Simulation summary

- C8H6S2 (P21/c): r²SCAN+D3(BJ) (remark: doubtful: the k-points may have missed a band edge, or a crossing of bands) theoretical band gap 2.70 eV
- CCl2F3I (Cmce), +2.4% strain applied along the [001] axis: SOGGA11-X theoretical band gap 5.26 eV
- IrAl (P213): r²SCAN theoretical band gap 0.00 eV
- VSiP (P4/nmm), on the lattice of TaSiP: PBEsol+DMFT theoretical band gap 0.00 eV
- Sr3NbFe2Se9 (P-3m1): optB86b-vdW theoretical band gap 0.00 eV
- BeZn5Se2Te4 (P3m1): HSE06 theoretical band gap 1.68 eV
- EuHgPb (P63mc): PBEsol theoretical band gap 0.00 eV
- Sr2RhZnN (P4/mmm): HSE06 theoretical band gap 0.00 eV